compound, space group, functional, remark, mixing enthalpy with respect to P4/nmm YOF and P4/nmm LaOF [meV atom⁻¹]
LaYO2F2, P4mm, SCAN+rVV10, doubtful: the cell and its end members may not have kept one structure, 26.61
LaY3O4F4, I4mm, SevenNet-l3i5+D3(BJ) (machine-learned potential), doubtful: the cell and its end members may not have kept one structure, 14.18